According to r2SCAN meta-GGA, a two-dimensional crystal of WMoTe4 has an ionization energy of 5.0 eV. According to rev-vdW-DF2, a two-dimensional crystal of MoS2 (biaxially strained in plane by +1%) has an ionization energy of 5.9 eV. According to revPBE, a two-dimensional crystal of HfZrS2Se2 (biaxially strained in plane by +2%) has an ionization energy of 5.9 eV. According to HSE06@PBE, a sheet of MgP2SnS6 has an ionization energy of 6.1 eV. According to HSE06 hybrid DFT, a two-dimensional crystal of Bi2Se3 has an ionization energy of 6.4 eV. According to HSE06@PBE, a sheet of GeSe has an ionization energy of 4.4 eV. According to LAK, a two-dimensional crystal of Bi3SbS6 (remark: doubtful) has an ionization energy of 6.4 eV. At the WC level, a two-dimensional crystal of PbCdBr4 (biaxially strained in plane by +1%) shows an ionization energy of 6.7 eV. According to r2SCAN meta-GGA, a two-dimensional crystal of WMoS4 (in the unit cell of WMoSe4) has an ionization energy of 5.8 eV. According to RPBE, a two-dimensional crystal of Hf2S3Se (uniaxially strained in-plane by +3%, normal to a shortest lattice vector, remaining dimensions unchanged) has an ionization energy of 6.1 eV. According to DFT (PBE), a two-dimensional crystal of Bi2Sb4Se3Te6 (biaxially strained in plane by +2%) has an ionization energy of 5.2 eV. At the DFT (PBE) level, a two-dimensional crystal of ZrS2 (in the unit cell of SnS2) shows an ionization energy of 6.5 eV. At the r2SCAN meta-GGA level, a sheet of MoSe2 shows an ionization energy of 5.6 eV. According to HSE06@PBE, a two-dimensional crystal of GaTe (biaxially strained in plane by -0.75%) has an ionization energy of 5.7 eV. At the HSE06 hybrid DFT level, a two-dimensional crystal of BiSbSeTe2 (remark: doubtful) shows an ionization energy of 5.5 eV. According to PBE0@PBE, a two-dimensional crystal of Bi5SbSeTe8 (uniaxial ε = +0.75% along the shortest lattice translation) has an ionization energy of 5.8 eV. At the DFT (PBEsol) level, a two-dimensional crystal of MnCl2 (in the unit cell of CoCl2) shows an ionization energy of 5.9 eV. According to DFT (PBE), a two-dimensional crystal of GeBi2Te4 (biaxially strained in plane by +3%) (remark: doubtful) has an ionization energy of 4.7 eV. According to DFT (PBEsol), a sheet of Au2AlGaSe2Te2 (remark: doubtful) has an ionization energy of 5.6 eV. According to HSEsol, a two-dimensional crystal of In2GaAl3S9 (remark: doubtful) has an ionization energy of 7.9 eV. According to PBE0@PBE, a sheet of MoSSe (+1% biaxial strain in its plane) (remark: doubtful) has an ionization energy of 5.8 eV. According to DFT (PBE), a sheet of VS2 has an ionization energy of 6.0 eV. At the rSCAN level, a two-dimensional crystal of Pt3SeS5 (biaxially strained in plane by +0.75%) (remark: doubtful) shows an ionization energy of 6.7 eV. At the DFT (PBEsol) level, a two-dimensional crystal of ZrSe3 (biaxially strained in plane by -0.8%) shows an ionization energy of 5.1 eV.